Calculations on the band of the O-H stretch of OH bonded to Si (one mode per cell) at the reacting site after the step O-H* + RuCpEt(CO)2 → O-Ru(C5H5)(CO)2* + C2H6 on α-cristobalite SiO2(101) with a single-silanol density of 4.9 nm⁻² (1.6 nm² cell) with PBEsol (remark: the product may have lower forms) yield a mean length of the bonds involved in the stretch of 0.974 Å.